Computed values

KHgBiF₆ [P-6, No. 174] / r²SCAN / formation energy -2.39 eV/atom
MnFeCoSn [Pmmm] / r²SCAN (remark: doubtful) / formation energy 0.01 eV/atom
LaGaSe2 [Pmn21] / r²SCAN / formation energy -1.57 eV/atom
Gd₃GaO₆ [R3, No. 146] / PBEsol / formation energy -3.04 eV/atom
Sn₂S₃Te [Pm, No. 6] / r2SCAN+D3(BJ) / formation energy -0.43 eV/atom
Cd₅ZnTeS₃Se₂ [Cm, No. 8] / mBEEF (remark: doubtful: it includes the strain energy of another functional's geometry) / formation energy -0.67 eV/atom
KBiF₄ [P4/mmm, No. 123] / SevenNet-l3i5 (machine-learned potential) / formation energy -2.66 eV/atom
Ga₄Al₂PSb₅ [P3m1, No. 156] / LDA / formation energy -0.18 eV/atom
CaAl₂SnO₆ [R3, No. 146] / RPA@r2SCAN / formation energy -2.90 eV/atom
Fe2P-type Pd₂Ge / MS0 / formation energy -0.64 eV/atom
TiSi₃Ge₄ [Pm, No. 6] / LDA (remark: doubtful: it includes the strain energy of another functional's geometry) / formation energy 0.12 eV/atom
wurtzite AlAs [P6₃mc, No. 186] / r²SCAN / formation energy -0.63 eV/atom [experiment: AlAs (F-43m): formation enthalpy = -120 kJ/mol]
GaIn₃As₃Sb [Cm, No. 8] / LDA (remark: doubtful: it includes the strain energy of another functional's geometry) / formation energy -0.19 eV/atom
Hf₂ZrS₄Te₂ [P3m1, No. 156] / rVV10 / formation energy -1.38 eV/atom
Heusler ScAu₂Al / PBEsol / formation energy -0.74 eV/atom
LiThNSe [R-3m] / PET-MAD-S 1.6 (machine-learned potential) / formation energy -1.93 eV/atom